According to r²SCAN+rVV10, Janus monolayer SiGeS2 of SnS type with Si–S in the top sublayer and Ge–S in the bottom sublayer (structure relaxed starting from a polar configuration) (remark: not checked against measurements; another form is lower than the polar one) has a minimum Ge–S distance for 5-fold coordinated Ge of 2.38 Å, a largest Ge–S interatomic distance for Ge with 5 neighbours of 3.53 Å, a minimum Si–S distance for 3-fold coordinated Si of 2.30 Å and a largest Si–S interatomic distance for Si with 3 neighbours of 2.31 Å.